First-principles data

amorphous oxide of Ga and Zn in the atomic ratio 1:5, Zn atom (neighbours O at 1.95, 1.97, 1.99 and 2.02 Å; nearest metal Zn at 2.90 Å; 2.44 Å from the defect) at interstitial H (charge +1; as a hydroxyl; nearest metals Zn at 2.4 Å, Zn at 2.6 Å, Zn at 3.1 Å, Ga at 3.1 Å and Zn at 3.1 Å)
functional: HSE06 ΔSCF on r2SCAN geometries
remark: not checked against measurements; a learned potential made the glass; without the cell's charged background, about 0.2 eV higher per unit of positive charge
zinc 2p core-level binding energy minus its mean value in the film without defects: 0.27 eV

amorphous phase of In-Ga-Zn-O with 2:3:1 cation stoichiometry, Zn atom (neighbours O at 1.93, 1.95 and 2.18 Å; H at 1.60 Å; nearest metal Zn at 2.82 Å; 1.6 Å from the defect) at interstitial H (charge -1; as H on metal; nearest metals Zn at 1.6 Å, Zn at 1.8 Å, In at 2.6 Å, Ga at 3.1 Å and Ga at 3.4 Å)
functional: LAK ΔSCF on r2SCAN geometries
remark: not checked against measurements; a learned potential made the glass; usually not the lowest form at this charge; includes a lasting rearrangement of the glass; without the cell's charged background, about 0.2 eV higher per unit of positive charge
zinc 2p core-level binding energy minus its mean value in the film without defects: 0.65 eV

amorphous phase of In-Ga-Zn-O with 1:4:1 cation stoichiometry, Zn atom (neighbours O at 1.93, 1.99, 2.14 and 2.32 Å; H at 1.65 Å; nearest metal Zn at 2.65 Å; 1.65 Å from the defect) at interstitial H (charge -1; as H on metal; nearest metals Zn at 1.7 Å, Zn at 1.7 Å, Ga at 2.6 Å, Ga at 3.1 Å and In at 3.3 Å)
functional: HSE06 ΔSCF on r2SCAN geometries
remark: not checked against measurements; a learned potential made the glass; usually not the lowest form at this charge; without the cell's charged background, about 0.2 eV higher per unit of positive charge
zinc 2p core-level binding energy minus its mean value in the film without defects: -0.08 eV

amorphous oxide of In and Zn in the atomic ratio 1:2, Zn atom (with a share of the trapped electrons; neighbours O at 1.94, 1.97 and 2.12 Å; nearest metal In at 2.64 Å; 4.17 Å from the defect) at interstitial H (charge -1; as a hydroxyl; nearest metals Zn at 2.2 Å, Zn at 2.4 Å, Zn at 2.5 Å, In at 2.7 Å and In at 2.7 Å)
functional: LAK ΔSCF on r2SCAN geometries
remark: not checked against measurements; a learned potential made the glass; metals trap two of the electrons, and in HSE06 such forms are almost never as stable as charge +1; includes a lasting rearrangement of the glass; without the cell's charged background, about 0.2 eV higher per unit of positive charge
zinc 2p core-level binding energy minus its mean value in the film without defects: 0.25 eV

amorphous In-Ga-Zn oxide (In:Ga:Zn = 2:1:3), Zn atom (neighbours O at 1.87, 1.94, 1.97 and 2.03 Å; nearest metal Zn at 2.77 Å; 3.44 Å from the defect) at an O vacancy (charge +2; the missing O was bonded to 1 In and 3 Zn; nearest metals Zn at 1.9 Å, Zn at 2.1 Å, In at 2.5 Å, Zn at 2.6 Å and Zn at 3.1 Å)
functional: HSE06 ΔSCF on r2SCAN geometries
remark: not checked against measurements; a learned potential made the glass; without the cell's charged background, about 0.2 eV higher per unit of positive charge
zinc 2p core-level binding energy minus its mean value in the film without defects: -0.39 eV

amorphous phase of In-Ga-Zn-O with 1:1:2 cation stoichiometry, Zn atom (neighbours O at 1.96, 2.00 and 2.01 Å; H at 1.60 Å; nearest metal Zn at 2.73 Å; 1.6 Å from the defect) at an O vacancy holding one H (charge -1; as H on metal; the missing O was bonded to 1 Ga and 2 Zn; nearest metals Zn at 1.6 Å, Ga at 1.7 Å, Zn at 2.1 Å, Zn at 3.2 Å and Ga at 3.3 Å)
functional: HSE06 ΔSCF on r2SCAN geometries
remark: not checked against measurements; a learned potential made the glass; it may ionize in a larger cell; metals trap two of the electrons, and in HSE06 such forms are almost never as stable as charge +1; without the cell's charged background, about 0.2 eV higher per unit of positive charge
zinc 2p core-level binding energy minus its mean value in the film without defects: -0.09 eV

a-Al2O3/a-In3GaZn2O8 stack, Zn atom (bonded to 3 O at 1.92 to 2.06 Å, 1 Zn at 2.44 Å and 1 In at 2.95 Å; 1.5 Å from the defect's centre; 5.4 Å into the amorphous In3GaZn2O8 from the interface) at an O vacancy (charge 0; 5.2 Å into the amorphous In3GaZn2O8 from the interface) in a stack
functional: HSE06 ΔSCF
remark: atoms' shifts narrowly missed their lab check; one small model of the interface
Zn 2p CLS vs. mean BE inside defect-free a-In3GaZn2O8: 0.11 eV

amorphous In-Ga-Zn oxide (In:Ga:Zn = 1:2:1), Zn atom (neighbours O at 1.90, 1.93 and 1.94 Å; H at 1.62 Å; nearest metal Zn at 3.05 Å; 1.62 Å from the defect) at an O vacancy holding two H (charge 0; as two H on metals; the missing O was bonded to 2 In, 1 Ga and 1 Zn; nearest metals Zn at 2.1 Å, In at 2.2 Å, Ga at 2.3 Å, In at 2.4 Å and In at 3.3 Å)
functional: HSE06 ΔSCF on r2SCAN geometries
remark: not checked against measurements; a learned potential made the glass
zinc 2p core-level binding energy minus its mean value in the film without defects: -0.36 eV

amorphous phase of In-Ga-Zn-O with 4:2:3 cation stoichiometry, Zn atom (neighbours O at 1.92, 1.99 and 2.00 Å; H at 1.58 Å; nearest metal In at 3.02 Å; 1.58 Å from the defect) at an O vacancy with one H 3.7 Å away (charge -1; as H on metal; the missing O was bonded to 1 In, 1 Ga and 2 Zn; the metals nearest to the vacant site are Zn at 1.6 Å, In at 2.0 Å, In at 2.2 Å, Zn at 2.3 Å and Ga at 3.0 Å)
functional: r2SCAN ΔSCF
remark: not checked against measurements; a learned potential made the glass; it may ionize in a larger cell; metals trap two of the electrons, and in HSE06 such forms are almost never as stable as charge +1; without the cell's charged background, about 0.2 eV higher per unit of positive charge
zinc 2p core-level binding energy minus its mean value in the film without defects: -0.08 eV

amorphous In-Ga-Zn oxide (In:Ga:Zn = 4:1:1), Zn atom (neighbours O at 1.89, 1.99 and 2.05 Å; H at 1.64 Å; nearest metal In at 3.00 Å; 1.64 Å from the defect) at an O vacancy holding two H (charge 0; as two H on metals; the missing O was bonded to 3 In and 1 Zn; nearest metals In at 2.2 Å, Zn at 2.2 Å, In at 2.3 Å, In at 2.5 Å and Ga at 3.2 Å)
functional: HSE06 ΔSCF on r2SCAN geometries
remark: not checked against measurements; a learned potential made the glass
zinc 2p core-level binding energy minus its mean value in the film without defects: -0.37 eV

amorphous oxide of In and Zn in the atomic ratio 1:1, Zn atom (neighbours O at 1.93, 1.97 and 2.00 Å; H at 1.68 Å; nearest metal Zn at 2.77 Å; 1.68 Å from the defect) at an O vacancy holding one H (charge +1; as H on metal; the missing O was bonded to 1 In and 2 Zn; nearest metals Zn at 1.7 Å, Zn at 1.9 Å, In at 2.2 Å, Zn at 3.3 Å and Zn at 3.5 Å)
functional: LAK ΔSCF on r2SCAN geometries
remark: not checked against measurements; a learned potential made the glass; without the cell's charged background, about 0.2 eV higher per unit of positive charge
zinc 2p core-level binding energy minus its mean value in the film without defects: 0.99 eV

amorphous phase of In-Ga-Zn-O with 1:3:2 cation stoichiometry, nearest metal to an H on metal at an O vacancy holding one H (charge -1; with two electrons trapped on metals)
functional: HSE06 ΔSCF on r2SCAN geometries
remark: not checked against measurements; a learned potential made the glass; without the cell's charged background, about 0.2 eV higher per unit of positive charge; some sites may ionize in a larger cell; some sites aren't minima in HSE06; some sites include a lasting rearrangement of the glass; most sites are probably less stable than at charge +1
Zn 2p binding energy minus its mean value in the defect-free film (averaged over 9 Zn sites): -0.03 eV
Zn 2p BE shift vs. the defect-free film's Zn mean (lowest of 9 Zn sites): -0.38 eV
ΔBE(Zn 2p) relative to the Zn mean in the defect-free film (max of 9 Zn sites): 0.41 eV

amorphous In-Ga-Zn oxide (In:Ga:Zn = 1:3:6), Zn atom (neighbours O at 1.90, 1.98, 2.03 and 2.04 Å; nearest metal Zn at 2.69 Å), defect-free, quenched sample 7
functional: LAK ΔSCF on r2SCAN geometries
remark: not checked against measurements; a learned potential made the glass
zinc 2p core-level binding energy minus its mean value in the film without defects: 0.45 eV

amorphous In-Ga-Zn oxide (In:Ga:Zn = 5:1:6), Zn atom (with a share of the trapped electrons; neighbours O at 1.93, 2.02 and 2.14 Å; nearest metal Zn at 2.36 Å; 4.3 Å from the defect) at interstitial H (charge -1; as a hydroxyl; nearest metals Zn at 2.3 Å, In at 2.5 Å, Ga at 2.8 Å, In at 3.0 Å and Zn at 3.2 Å)
functional: HSE06 ΔSCF on r2SCAN geometries
remark: not checked against measurements; a learned potential made the glass; it may ionize in a larger cell; metals trap two of the electrons, and in HSE06 such forms are almost never as stable as charge +1; includes a lasting rearrangement of the glass; without the cell's charged background, about 0.2 eV higher per unit of positive charge
zinc 2p core-level binding energy minus its mean value in the film without defects: -0.30 eV

amorphous oxide of Ga and Zn in the atomic ratio 1:1, Zn atom (with a share of the trapped electrons; neighbours O at 1.95, 2.04 and 2.34 Å; nearest metal Ga at 2.41 Å; 2.73 Å from the defect) at interstitial H (charge -1; as a hydroxyl; nearest metals Zn at 2.2 Å, Ga at 2.5 Å, Zn at 2.5 Å, Zn at 2.7 Å and Ga at 3.0 Å)
functional: LAK ΔSCF on r2SCAN geometries
remark: not checked against measurements; a learned potential made the glass; metals trap two of the electrons; without the cell's charged background, about 0.2 eV higher per unit of positive charge
zinc 2p core-level binding energy minus its mean value in the film without defects: -0.29 eV

amorphous HfO2 on amorphous InGaZn4O7, Zn atom (bonded to 3 O at 1.95 to 2.00 Å; 2.2 Å from the defect's centre; 1.5 Å into the amorphous InGaZn4O7 from the interface) at an O vacancy with added 2 H (charge +4; 0.5 Å into the amorphous InGaZn4O7 from the interface) in a stack
functional: HSE06 ΔSCF
remark: atoms' shifts narrowly missed their lab check; one small model of the interface; includes a wider rearrangement of the stack; an unsure alignment; atoms move off their sites; the passivant doesn't stay bonded at the defect; the defect has rebonded away from its first site
Zn 2p binding energy shift with respect to the same atom without the defect: 0.84 eV